[r²SCAN on HSE06 geometries] wurtzite AlN, calcium dopant on an aluminum site adjacent to an yttrium dopant on an aluminum site, charge q = +1, electron spin 1, symmetry ≈ Cs: total spin population on the Al atoms = -0.01 electrons, total spin population on the Ca atoms = 0.10 electrons, total spin population on the N atoms = 1.91 electrons, total spin population on the Y atoms = 0.00 electrons